formula & symmetry & system & theory & remark & result \\
\hline
Ta$_{2}$WVTe$_{8}$ & P3m1 & (0001) in-plane biaxial strain of +1.6%, no out-of-plane cell relaxation & rev-vdW-DF2 & - & electron spin polarization in an energy window around E$_{F}$ -5.12 %; maximum spin magnetic moment on a single atom 0.939 Bohr magnetons; mean biaxial stress (tension positive) 2.098 GPa \\
VTe$_{2}$ & P6$_{3}$mc & +1.5% equibiaxial strain in (0001) & rev-vdW-DF2 & - & electron spin polarization in an energy window around E$_{F}$ 13.78 %; maximum spin magnetic moment on a single atom 0.906 Bohr magnetons; ΔE vs. the undeformed cell 2.288 meV per atom; mean biaxial stress (tension positive) 0.979 GPa \\
CoNi$_{5}$Cu$_{4}$ & P4/mmm & uniaxial [100] strain of -0.8% & r2SCAN meta-GGA & doubtful & electron spin polarization in an energy window around E$_{F}$ -49.29 % \\
LaCo2Ga & P63/mmc & on the lattice of LaPd2Ga & BEEF-vdW & - & electron spin polarization in an energy window around E$_{F}$ -34.56 %; maximum spin magnetic moment on a single atom 0.898 Bohr magnetons \\
VSe5 & Cmcm & spins ferromagnetic & r2SCAN+D3(BJ) & - & electron spin polarization in an energy window around E$_{F}$ 42.68 %; maximum spin magnetic moment on a single atom 1.289 Bohr magnetons \\
Hf$_{2}$VS$_{6}$ & R$\bar{3}$ & external pressure of 3 GPa & r2SCAN+rVV10 & - & electron spin polarization in an energy window around E$_{F}$ 89.65 %; maximum spin magnetic moment on a single atom 1.219 Bohr magnetons \\
Fe2 Ge2 U1 & I4/mmm, no. 139 & - & DFT (PBEsol) & - & electron spin polarization in an energy window around E$_{F}$ 47.29 %; maximum spin magnetic moment on a single atom 1.367 Bohr magnetons \\
KPrS$_{2}$ & R$\bar{3}$m & - & DFT (PBEsol) & - & electron spin polarization in an energy window around E$_{F}$ 100 %; maximum spin magnetic moment on a single atom 1.905 Bohr magnetons \\